DFT results

| crystal | space group | case | functional | remark | (-/2-) double acceptor level above the valence band [eV] | pressure coefficient of the energy separation from the VBM up to the (-1/-2) level [meV/GPa] | pressure coefficient of EC − ε(-1/-2) [meV/GPa] |
|---|---|---|---|---|---|---|---|
| monoclinic HfO2 | P21/c | S on O's site next to Ti on Hf's site, in its lowest form at each charge | DFT-r2SCAN | its two charges lie on unlike sites or axes; not checked against measurements | 4.34 | -6 | 12 |